First-principles data

formula	symmetry	theory	remark	atomic volume [A^3/atom]
Nb6 Se1 Te1	Pm-3	DFT (LDA)	-	17
Cd3 Ga1 Pd8	P1	DFT-PBEsol	-	15
GeSiO4	Cmmm	PET-OMat-S (machine-learned potential)	-	9
Pt9 Ti2 Zr1	P-3m1	DFT-r2SCAN	-	16
Hg2 Te5 Zn3	Cm	DFT-r2SCAN	-	31
Ni3 Pt2 Ru1	Amm2	SevenNet-0 (machine-learned potential)	-	13
Bi1 Br2 Cs1 I4 Sn1	Cc	DFT-PBEsol	-	47
Se1 Zr3	I-4	PET-OMat-S (machine-learned potential)	-	21
MgYPt2Si2	P-3m1	MACE-MPA-0 (machine-learned potential)	-	17
CuAg2Ni3O6	C2/m	DFT-PBEsol	doubtful: it relaxed to a cell whose proportions differ from the given one's by over 8%	11
Cu2Au3Sn	P1	DFT-r2SCAN	doubtful: the cells may differ in a second way, such as a distortion that only some of them made, so their differences needn't come from the stated change	17
Co1 Ni1 Sn1 Zr1	F-43m	MACE-MPA-0 (machine-learned potential)	-	16
Cr5 Re1	P-1	DFT-HSE06	-	12
Fe1 Ir1 V6	Pm-3	DFT-HSE06	-	13
Er1 Li1 S2	R-3m	DFT-PBEsol	-	19
N6 P1 Sb1 Zn4	Cm	DFT-PBEsol	-	12
Fe1 Hf2 Zr1	Cmc21	DFT-PBEsol	-	19
CaBiO2Cl	P21/m	DFT-HSE06	-	20
Ba1 Ca3 N2 Sb2 Sr2	Fmmm	DFT (LDA)	-	25
As2 Ni4 P2 Pd3 Rh1	I4mm	DFT-PBEsol	-	13
Bi3 S1 Sb2	C2/m	DFT-HSE06	-	29
Hf2ZrTaSe8	Pm	rev-vdW-DF2	-	24
MgSc6Cu5	Cmmm	DFT-PBEsol	-	17
As1 Ba1	P-62m	PET-OMat-S (machine-learned potential)	-	37